DFT results

With rev-vdW-DF2, we obtain for scission of AlHI* into AlH* and I* on γ-TiAl(110) terminated by Al (remark: this method puts whole depositions too far uphill) a ΔE_rxn (species adsorbed separately) of 0.08 eV. Calculations on gaseous AlO2⁻ (singlet, anion of: aluminium dioxide) with ωB97X-D3(BJ) yield a harmonic wave number ν̃ of vibration 1 of 4 in order of increasing energy of 279 1/cm, a harmonic wave number ν̃ of vibration 2 of 4 in order of increasing energy of 282 1/cm, a harmonic wave number ν̃ of vibration 3 of 4 in order of increasing energy of 821 1/cm and a harmonic wave number ν̃ of vibration 4 of 4 in order of increasing energy of 1172 1/cm.